| crystal | space group | case | method | unpaired electron number in the q = +1 state | unpaired electron number in the q = 0 state | unpaired electron number in the q = -1 state |
|---|---|---|---|---|---|---|
| Lu3Al5O12 | Ia-3d | Zr on Lu's site | r2SCAN with HSE06 band edges | 0.00 | 1 | 0.00 |